Computed values

compound	space group	case	method	remark	result
baddeleyite-type HfO2	-	pair made of a vacant O site and a Si-on-Hf substitution (Va_O–Si_Hf), O sublattice position coordinated by 3 Hf atoms, mean separation 2.08 Å, total spin magnetization 0 μB (charge state 0), 1 μB (charge state -1)	HISS	one vibration describes it poorly; the carrier changes its orbital on the way; the host also self-traps holes; such barriers missed their lab check, and real ones can be far lower	Eb (Marcus), hole capture, q = -1 2.36 eV
zinc-blende GaAs	-	pair made of a vacant As site and a Be-on-Ga substitution (Va_As–Be_Ga), net magnetization 1 μB (q = -1), 0 μB (q = -2)	DD-r2SCAN	one charge is never the lowest (negative U); the pair isn't bound at some charges; one vibration describes it poorly; the carrier moves to other atoms on the way, and a lower barrier may exist; such barriers missed their lab check, and real ones can be far lower	Eb (Marcus), hole capture, q = -2 0.22 eV
MgO	Fm-3m	vacancy of Mg, net spin 1 μB at charge -1 and 0 μB at charge -2	HISS	the carrier changes its orbital on the way; such barriers missed their lab check, and real ones can be far lower	Eb (Marcus), hole capture, q = -2 0.00 eV
rutile SnO2	P4_2/mnm	Ag-on-Sn substitution (Ag_Sn), net magnetization 0 μB (q = +1), 1 μB (q = 0)	HSE	the carrier changes its orbital on the way; such barriers missed their lab check, and real ones can be far lower	Marcus-theory energy barrier to electron capture, initial charge +1 0.37 eV; classical barrier for hole capture at charge state 0 (configuration-coordinate diagram) 0.00 eV; Eb (Marcus), hole capture, q = 0 0.00 eV
monoclinic ZrO2	-	Se-on-O substitution (Se_O), O site in a shell of 3 Zr, mean radius 2.09 Å, charge states +2 and +1 with net moments of 0 μB and 1 μB respectively, the +2 state being metastable	HSE	it has rearranged away from the named sites; one charge is never the lowest (negative U); such barriers missed their lab check, and real ones can be far lower	Marcus-theory energy barrier to electron capture, initial charge +2 0.05 eV
tetragonal SrTiO3	I4/mcm	Tc on Ti's site, net spin 0 μB at charge +3 and 1 μB at charge +2	DD-r2SCAN	the carrier changes its orbital on the way; depends on the cell's size; may include a distortion of the host itself; such barriers missed their lab check, and real ones can be far lower	Marcus-theory energy barrier to electron capture, initial charge +3 0.70 eV; classical barrier for hole capture at charge state +2 (configuration-coordinate diagram) 0.05 eV; Eb (Marcus), hole capture, q = +2 0.05 eV
3C-SiC	F-43m	B on Si's site, net spin 1 μB at charge 0 and 0 μB at charge -1	DD-r2SCAN	from an extrapolated curve; such barriers missed their lab check, and real ones can be far lower	Marcus-theory energy barrier to electron capture, initial charge 0 0.25 eV; classical barrier for hole capture at charge state -1 (configuration-coordinate diagram) 0.01 eV; Eb (Marcus), hole capture, q = -1 0.03 eV
bixbyite In2O3	Ia-3	Ga on In's site next to a vacancy of In, on the In site with 6 O neighbours at a mean 2.19 Å and the In site with 6 O neighbours at a mean 2.19 Å, net spin 0 μB at charge -1 and 1 μB at charge -2, in a metastable form at charge -1	DD-r2SCAN	a lower electronic state was found; one charge is never the lowest (negative U); one vibration describes it poorly; from an extrapolated curve; such barriers missed their lab check, and real ones can be far lower	Marcus-theory energy barrier to electron capture, initial charge -1 0.44 eV
anatase TiO2	I41/amd	vacancy of Ti, net spin 2 μB at charge 0 and 1 μB at charge -1, in a metastable form at charge 0	HISS	one charge is never the lowest (negative U); one vibration describes it poorly; the carrier changes its orbital on the way; the host also self-traps holes; such barriers missed their lab check, and real ones can be far lower	Eb (Marcus), hole capture, q = -1 0.01 eV
wurtzite AlN	-	native Al interstitial (Al_i), net magnetization 0 μB (q = +1), 1 μB (q = 0)	r²SCAN	from an extrapolated curve; such barriers missed their lab check, and real ones can be far lower	Marcus-theory energy barrier to electron capture, initial charge +1 0.07 eV
α-quartz GeO2	P3_121	N-on-O substitution (N_O), net magnetization 2 μB (q = +1), 1 μB (q = 0)	DD-r2SCAN	the same atoms are lower as another defect; such barriers missed their lab check, and real ones can be far lower	Marcus-theory energy barrier to electron capture, initial charge +1 1.72 eV; Eb (Marcus), hole capture, q = 0 0.15 eV
wurtzite GaN	P63mc	Be on Ga's site next to a vacancy of N, net spin 0 μB at charge +2 and 1 μB at charge +1	HISS	one charge is never the lowest (negative U); such barriers missed their lab check, and real ones can be far lower	Marcus-theory energy barrier to electron capture, initial charge +2 0.46 eV; classical barrier for hole capture at charge state +1 (configuration-coordinate diagram) 0.08 eV; Eb (Marcus), hole capture, q = +1 0.07 eV
cubic Y2O3	-	Sn-on-Y substitution (Sn_Y), Y sublattice position coordinated by 6 O atoms, mean separation 2.28 Å, total spin magnetization 0 μB (charge state +1), 1 μB (charge state 0)	HSE	one charge is never the lowest (negative U); the host also self-traps holes; from an extrapolated curve; such barriers missed their lab check, and real ones can be far lower	Eb (Marcus), hole capture, q = 0 1.85 eV
ordered Hf0.5Zr0.5O2	Pc	pair made of a vacant O site and a Mg-on-Hf substitution (Va_O–Mg_Hf), O site, CN = 2 Hf + 1 Zr, ⟨d⟩ = 2.11 Å, M = 1 μB (q = +1) and 0 μB (q = 0)	HISS	one charge is never the lowest (negative U); such barriers missed their lab check, and real ones can be far lower	Marcus-theory energy barrier to electron capture, initial charge +1 2.24 eV